Calculated properties

crystal  symmetry  method  net moment [μB per atom]
Ca$_{5}$Y  P4/mmm  r2SCAN  0.0
B2 EuCd  -  r2SCAN  0.0
HfFeRhSn  F-43m  r2SCAN  0.0
AcMn$_{3}$Ga$_{4}$O$_{12}$  Im-3  r2SCAN+U  0.0
BaSrMnWO6  F-43m, cubic  r2SCAN+U  0.0
Rb$_{2}$PbPdBr$_{6}$  Fm-3m  r2SCAN+rVV10  0.0
Sr$_{2}$MnPd$_{3}$Ge$_{4}$  P-4m2  r2SCAN  0.4
K$_{2}$CeInCl$_{8}$  P2/m  r2SCAN+U  0.1
Ta2Ru3Al  P4/mmm  r2SCAN  0.1
ZrCo4Au  F-43m  r2SCAN  1.0
NaLi$_{2}$Fe(CO$_{3}$)(PO$_{4}$)  P2$_{1}$  r2SCAN+U  0.0
Fe$_{3}$ZnGe  R-3m  r2SCAN  0.0
AgCr$_{3}$O$_{8}$  C2/m  r2SCAN+U  0.0
K$_{2}$CaCu$_{6}$O$_{2}$(AsO$_{4}$)$_{4}$  C2  r2SCAN+U  0.1
FeRhGe2  Pmc21  r2SCAN  0.0
Li$_{2}$NiP$_{2}$O$_{7}$  P2$_{1}$  r2SCAN+U  0.0
MoCo2Rh  Ama2  r2SCAN  0.0
Ba$_{2}$MgUSe$_{5}$  Cmc2$_{1}$  r2SCAN+rVV10  0.0
K$_{3}$SrNp$_{2}$O$_{9}$  P3m1  r2SCAN+U  0.1
Na$_{3}$UGe$_{2}$Se$_{6}$  C2/m  r2SCAN+rVV10  0.0
VCu$_{2}$  P6/mmm  r2SCAN  0.0
Ta$_{4}$FeGe$_{3}$  I4/mcm  r2SCAN  0.4
FeRh9Zn2  P4/mmm  r2SCAN  0.4
MoNiPt$_{6}$  C2/m  r2SCAN  0.2
AlCrNbO$_{6}$  P4$_{2}$nm  r2SCAN+U  0.2
Ti$_{4}$FeZn$_{3}$  P4/mmm  r2SCAN  0.0
La$_{2}$Co$_{4}$AlGe$_{3}$  P-4m2  r2SCAN  0.0
MnTeO$_{4}$  P2/c  r2SCAN+U  0.0
Ti3V2O9  C2/c  r2SCAN+U  0.0
MnTiTe$_{4}$  C2/m  r2SCAN+rVV10  0.6
La4AmN5  I4  r2SCAN  0.0
Cs$_{5}$Mn$_{2}$S$_{6}$  C2/c  r2SCAN+rVV10  0.0